| formula | symmetry | system | theory | remark | result |
|---|---|---|---|---|---|
| Pt2ZnAl(101) surface | P4/mmm | outermost layer a half layer of Zn, subsurface Pt | DFT (r2SCAN) | - | change in distance of the outermost Zn atoms from the slab midplane on relaxation -0.47 Å |
| YNi2P2(103) surface | I4/mmm | outermost layer Ni, subsurface P | DFT (r2SCAN) | - | change in distance of the outermost Ni atoms from the slab midplane on relaxation -0.36 Å |
| MnNi4 | I4/m | (121) surface, ending in MnNi4 over MnNi4 | DFT (r2SCAN) | - | change in distance of the outermost Ni atoms from the slab midplane on relaxation -0.06 Å; change in distance of the outermost Mn atoms from the slab midplane on relaxation 0.14 Å |
| BaCaCoN2(100) surface | C2/m | outermost layer N, subsurface Ba | DFT (r2SCAN) | The ionisation energy lies outside the usual range, so it may be wrong | change in distance of the outermost N atoms from the slab midplane on relaxation -1.08 Å |
| NbCrP(001) surface | Pnma | outermost layer Nb, subsurface P | DFT (r2SCAN) | - | change in distance of the outermost Nb atoms from the slab midplane on relaxation -0.17 Å |
| ZrIr | Cmcm | (001) surface, ending in ZrIr over ZrIr | DFT (r2SCAN) | - | change in distance of the outermost Ir atoms from the slab midplane on relaxation -0.14 Å |
| Na2Mg2NiH6(101) surface | Pnma | outermost layer Na, subsurface 2 H (out of NaH2), Na, Na (out of NaH2) and NaH3 | DFT (r2SCAN) | - | change in distance of the outermost Na atoms from the slab midplane on relaxation -0.05 Å |
| BaSrTa2O7 | Immm | (100) surface, ending in BaSrTa2O7 over BaSrTa2O7 | DFT (r2SCAN) | - | change in distance of the outermost Ba atoms from the slab midplane on relaxation 0.18 Å; change in distance of the outermost Sr atoms from the slab midplane on relaxation -0.09 Å; change in distance of the outermost Ta atoms from the slab midplane on relaxation -0.12 Å |
| Ba4Ir3O10(010) surface | P2_1/c | outermost layer O, subsurface IrO2 | DFT (r2SCAN) | - | change in distance of the outermost O atoms from the slab midplane on relaxation -0.02 Å |
| Tl2Au2P2Se6 | C2/m | (100) surface, ending in Tl over Se and 2 Se | r²SCAN+rVV10 | - | change in distance of the outermost Tl atoms from the slab midplane on relaxation -0.47 Å |
| MgSn5Te6(131) surface | C2/m | outermost layer Te, subsurface MgSn5Te4 | r²SCAN+rVV10 | - | change in distance of the outermost Te atoms from the slab midplane on relaxation -0.10 Å |
| Ag2CdSnTe2Se2 | Fmm2 | (010) surface, ending in half a plane of Ag2Te2 over CdSnSe2 | r²SCAN+rVV10 | - | change in distance of the outermost Te atoms from the slab midplane on relaxation 0.23 Å; change in distance of the outermost Ag atoms from the slab midplane on relaxation -0.88 Å |
| Sc3N2(0001) surface | P-3m1 | outermost layer Sc, subsurface N | DFT (r2SCAN) | - | change in distance of the outermost Sc atoms from the slab midplane on relaxation 0.02 Å |
| Ca2RhZn3 | R-3m | (01-12) surface, ending in half a plane of Zn over Ca | DFT (r2SCAN) | - | change in distance of the outermost Zn atoms from the slab midplane on relaxation -0.31 Å |
| BaCaAg2Sb2 | P-3m1 | (10-10) surface, ending in half a plane of BaCa over AgSb | r²SCAN+rVV10 | - | change in distance of the outermost Ba atoms from the slab midplane on relaxation -0.36 Å; change in distance of the outermost Ca atoms from the slab midplane on relaxation -0.44 Å |
| CaCo2Ga3(110) surface | Cmcm | outermost layer a half layer of Ga, subsurface a half layer of Ga and Ca | DFT (r2SCAN) | - | change in distance of the outermost Ga atoms from the slab midplane on relaxation -0.12 Å |